Calculated properties

Q: What does PET-OMat-S (machine-learned potential) give for a neutral Sr-site vacancy in triclinic I4Sr in P-1 (30-atom cell, Sr-rich growth conditions)?
A: The formation energy is 6.21 eV.

Q: What does r²SCAN+SOC give for a neutral S-site vacancy (site 2 of 8) in a sheet of Mo4S8Se2Ti (30-atom supercell, elemental reference states) (remark: doubtful: it includes the strain energy of another functional's geometry)?
A: The formation energy is 2.81 eV.

Q: What does PBEsol give for a neutral S-site vacancy (site 3 of 3) in monoclinic FeMn2S4 in Cm (28-atom supercell, elemental reference states)?
A: The formation energy is 2.69 eV.

Q: What does PET-OMAD-S (machine-learned potential) give for a neutral Ba vacancy (site 1 of 2) in Ba3YNb2O9 in P-3m1 (30-atom cell, from the pure elements)?
A: The formation energy is 3.45 eV.

Task: estimate the SevenNet-0 (machine-learned potential) result for a neutral N-site vacancy (site 3 of 3) in rhombohedral ordered Sc0.8In0.2N in R-3m (30-atom supercell, elemental reference states).
Answer: formation energy 2.02 eV

Task: estimate the BEEF-vdW result for a neutral H interstitial in LaZnSi in I41md (30-atom cell, from the pure elements) (remark: doubtful: it includes the strain energy of another functional's geometry).
Answer: formation energy -0.56 eV

Q: What does r2SCAN give for a neutral Tl vacancy in OsTlCl6 in R-3m (32-atom cell, from the pure elements)?
A: The formation energy is 3.25 eV.

Task: estimate the HSE06 result for the neutral H interstitial in hexagonal AlAu5 in P-62m (36-atom cell, Au-rich growth conditions) (remark: doubtful: it includes the strain energy of another functional's geometry).
Answer: formation energy 1.10 eV

Q: What does r²SCAN+D3(BJ) give for a neutral S-on-Te antisite (site 4 of 4) in monoclinic ordered HfS0.25Se0.75Te in Pm (24-atom supercell, elemental reference states)?
A: The formation energy is -1.22 eV.

Q: What does r²SCAN+rVV10 give for a neutral Ge-on-Ni antisite in BaNiRuGe2 in I-4m2 (25-atom cell, from the pure elements)?
A: The formation energy is 1.75 eV.

Task: estimate the HSE06 result for a neutral Mg-site vacancy in orthorhombic ordered Mg0.5Cd0.5Te in Pmn21 (32-atom supercell, elemental reference states) (remark: doubtful: it includes the strain energy of another functional's geometry).
Answer: formation energy 4.64 eV

Task: estimate the HSE06 result for a neutral Ag-on-Ga antisite (site 2 of 3) in tetragonal AgGa8Mg2 in P4/mmm (33-atom supercell, elemental reference states) (remark: doubtful: it includes the strain energy of another functional's geometry).
Answer: formation energy -0.15 eV

Q: What does r²SCAN+D3(BJ) give for a neutral Ti-on-vanadium antisite (next to 4 Ti and 4 V) in cubic IrTiV2 in F-43m (32-atom supercell, elemental reference states)?
A: The formation energy is 0.15 eV.

Q: What does vdW-DF-C09 give for a neutral Au-site vacancy in orthorhombic Al3Au2Hf2IrZr in Amm2 (36-atom supercell, elemental reference states) (remark: doubtful: it includes the strain energy of another functional's geometry)?
A: The formation energy is 3.34 eV.

Task: estimate the PBEsol result for the neutral Li interstitial in monoclinic CGe5Si2 in Cm (32-atom supercell, elemental reference states) (remark: doubtful: it relaxed to a cell whose proportions differ from the given one's by over 8%).
Answer: formation energy -0.05 eV

Q: What does PBEsol give for a neutral Te vacancy (site 2 of 2) in LaCu2BiO2Te2 in P4mm (32-atom cell, from the pure elements)?
A: The formation energy is 2.42 eV.

Task: estimate the r²SCAN+SOC result for a neutral Te-on-Ir antisite in monoclinic IrLa4PdTe2 in P2/m (32-atom supercell, elemental reference states) (remark: doubtful: it includes the strain energy of another functional's geometry).
Answer: formation energy -2.05 eV

Q: What does r²SCAN+rVV10 give for a neutral S-site vacancy in orthorhombic SSeW in Pnnm (24-atom supercell, elemental reference states) (remark: doubtful: it includes the strain energy of another functional's geometry)?
A: The formation energy is 3.69 eV.

Q: What does HSE06 give for a neutral La-site vacancy in tetragonal Ir2LaTa2 in I4/mmm (25-atom supercell, elemental reference states) (remark: doubtful: it includes the strain energy of another functional's geometry)?
A: The formation energy is 4.57 eV.

Task: estimate the r²SCAN+rVV10 result for the neutral N interstitial in tetragonal CaCuNiSi2 in I-4m2 (25-atom supercell, elemental reference states).
Answer: formation energy -0.97 eV

Task: estimate the BLYP result for a neutral Sn vacancy in MnSn2SbO8 in Cmmm (24-atom cell, from the pure elements) (remark: doubtful: it includes the strain energy of another functional's geometry).
Answer: formation energy 4.61 eV

Task: estimate the optPBE-vdW result for a neutral Hf-on-Ti antisite (site 1 of 4) in trigonal ordered Hf0.5Ti4.5Ge3 in P312 (32-atom supercell, elemental reference states) (remark: doubtful: it includes the strain energy of another functional's geometry).
Answer: formation energy -0.03 eV

Task: estimate the r²SCAN+SOC result for a neutral Cu vacancy (next to 4 Ag and 8 Cu) in PtAgCu6 in P4/mmm (32-atom cell, from the pure elements).
Answer: formation energy 0.79 eV

Task: estimate the r²SCAN+D3(BJ) result for a neutral Mo vacancy in MoRu4Al3 in P4/mmm (32-atom cell, from the pure elements).
Answer: formation energy 4.22 eV